- MgCu3 (Pmmn, #59): r²SCAN reflectance R at λ = 589 nm 82.29 %, Im(ñ) at 589 nm 4.172, refractive index n (λ = 193 nm) 0.797, Im(ñ) at 193 nm 1.531
- CeSF (cerium fluorosulfide) (P4/nmm, #129): GGA-PBEsol reflectance R at λ = 589 nm 22.46 %, refractive index n (λ = 589 nm) 2.771, Im(ñ) at 589 nm 0.273, refractive index n (λ = 193 nm) 2.924, Im(ñ) at 193 nm 1.654; vs lab value: refractive index 2.03 (at 589 nm, middle principal value)
- Au6Al (R-3), at 10 GPa: r²SCAN reflectance R at λ = 589 nm 77.88 %, Im(ñ) at 589 nm 3.559, refractive index n (λ = 193 nm) 1.698, Im(ñ) at 193 nm 1.452
- CuSn2Zn3O6 (P4mm, #99): SG4 reflectance R at λ = 589 nm 21.59 %, refractive index n (λ = 589 nm) 2.660, Im(ñ) at 589 nm 0.415, refractive index n (λ = 193 nm) 1.817, Im(ñ) at 193 nm 1.289